## ordered Sc₀.₂₅Al₀.₇₅N [Cm, monoclinic]
at 0 K, r²SCAN results
largest clamped Pockels coefficient r: 2.08 pm/V
largest clamped n³r over the permittivity along the field: 2.36 pm/V
clamped n³r in the best direction: 21.9 pm/V

## silver cadmium aluminum telluride (AgCdAlTe₃) [I4̄2d, tetragonal]
at 0 K, r²SCAN results
largest clamped Pockels coefficient r: 5.43 pm/V
clamped n³r in the best direction: 113.14 pm/V
largest clamped n³r over the permittivity along the field: 11.21 pm/V

## LiScTeSe [P3m1]
at 0 K, r²SCAN results
largest clamped Pockels coefficient r: 4.71 pm/V
clamped n³r over the permittivity along the field in the best direction: 6.27 pm/V
largest clamped n³r: 87.3 pm/V

## thulium bismuth oxide (TmBiO₃) [R3c, rhombohedral]
at 0 K, r²SCAN results
largest clamped Pockels coefficient r: 19.76 pm/V
largest clamped n³r over the permittivity along the field: 8.45 pm/V
clamped n³r in the best direction: 216.0 pm/V

## ScAgSeS [R3m, rhombohedral]
at 0 K, r²SCAN results
largest clamped Pockels coefficient r: 2.57 pm/V
clamped n³r over the permittivity along the field in the best direction: 2.99 pm/V
largest clamped n³r: 58.6 pm/V

## ordered GeSe₀.₅S₀.₅ [Pmc2₁, orthorhombic]
at 0 K, r²SCAN+rVV10 results
largest clamped Pockels coefficient r: 7.53 pm/V
largest clamped n³r: 304.3 pm/V
clamped n³r over the permittivity along the field in the best direction: 15.77 pm/V

## ordered Mg₀.₇₅Zn₀.₂₅Te [P4̄3m, cubic]
at 0 K, r²SCAN+rVV10 results
largest clamped Pockels coefficient r: 2.16 pm/V
largest clamped n³r: 28.4 pm/V
clamped n³r over the permittivity along the field in the best direction: 3.56 pm/V

## Ta2O2(Se2O5)(SeO3)2 [Pc]
at 0 K, r²SCAN results
largest clamped Pockels coefficient r: 43.39 pm/V
largest clamped n³r over the permittivity along the field: 6.21 pm/V
clamped n³r in the best direction: 391.9 pm/V

## half-Heusler LiMgBi [F-43m]
at 0 K, r²SCAN results
largest clamped Pockels coefficient r: 4.72 pm/V
largest clamped n³r over the permittivity along the field: 9.97 pm/V
clamped n³r in the best direction: 145.6 pm/V

## gallium arsenide (GaAs)
at 0 K, r²SCAN+rVV10 results
largest clamped Pockels coefficient r: 2.50 pm/V
clamped n³r in the best direction: 97.1 pm/V
largest clamped n³r over the permittivity along the field: 7.27 pm/V

## PN₅S₃F₂ [R3m, rhombohedral]
at 0 K, r²SCAN+rVV10 results
largest clamped Pockels coefficient r: 24.02 pm/V
largest clamped n³r: 133.0 pm/V
clamped n³r over the permittivity along the field in the best direction: 27.58 pm/V

## chalcopyrite CdSiAs₂
at 0 K, r²SCAN+rVV10 results
largest clamped Pockels coefficient r: 4.17 pm/V
clamped n³r in the best direction: 158.1 pm/V
largest clamped n³r over the permittivity along the field: 11.64 pm/V

## BaAs₂S₄ [P1, triclinic]
at 0 K, r²SCAN+rVV10 results
largest clamped Pockels coefficient r: 26.71 pm/V
largest clamped n³r: 606.3 pm/V
clamped n³r over the permittivity along the field in the best direction: 36.18 pm/V

## YBO₂Se [Cmc2₁, orthorhombic]
at 0 K, r²SCAN+rVV10 results
largest clamped Pockels coefficient r: 0.69 pm/V
largest clamped n³r: 6.4 pm/V
clamped n³r over the permittivity along the field in the best direction: 0.587 pm/V

## LiGe₃SbSe₅ [R3m, rhombohedral]
at 0 K, r²SCAN+rVV10 results
largest clamped Pockels coefficient r: 47.29 pm/V
largest clamped n³r: 3961.3 pm/V
clamped n³r over the permittivity along the field in the best direction: 33.08 pm/V

## Bi4O4Se3 [Cm]
at 0 K, r²SCAN+rVV10 results
largest clamped Pockels coefficient r: 17.24 pm/V
largest clamped n³r: 893.6 pm/V
clamped n³r over the permittivity along the field in the best direction: 18.78 pm/V